Computed values

Q: What does LDA give for La3NiSi3 (010) (space group #44) (8.7 Å slab)?
A: The work function is 3.25 eV.

Q: What does PBEsol give for a Sc substitutional on Sr in Sr3Al3Ge2SbO14 (space group #150) (on 1 of 6 sublattice sites)?
A: The computed widest gap near the Fermi level is 2.448 eV and the computed gap between filled and empty levels is 0.062 eV.

Q: What does PBEsol+SOC give for Mn2ZrWO8 (space group #65) (remark: not the ground state)?
A: The net moment is 0.67 μB/atom.

Task: estimate the PBEsol result for the (100) surface of AgPS (space group Pnma) (5.9 Å film).
Answer: computed band gap 0.00 eV

Task: estimate the HSE06 result for a neutral missing Pd atom (next to 3 Ag, 6 Pd and 5 Sc) in Sc3Pd4Ag (space group #166) (supercell size: 32 atoms).
Answer: density of states within about 0.4 eV of the Fermi level 0.463 states/eV per atom

Q: What does r2SCAN give for BaSrAgBi (space group #216)?
A: The computed band gap is 0.24 eV.

Q: What does HSE06 give for NaCa3Bi2H (100) (space group #71) (4.6 Å slab)?
A: The computed band gap is 1.40 eV.

Task: estimate the MACE-MPA-0 (machine-learned potential) result for a neutral missing Ga atom in VNiGa (space group #194) (36-atom simulation cell, with respect to the elemental phases).
Answer: defect formation energy 1.72 eV